crystal  space group  case  method  DOS near EF (about ±0.4 eV) [states/eV per atom]  spin polarization near the Fermi level [%]  net magnetic moment of the simulation cell (spin only) [μB]  maximum local spin moment [μB]
Cs2VBr6  #225  tellurium at the bromine position (Te_Br), 1 of 24 replaced  DFT (PBEsol)  0.467  73.15  3.001  1.066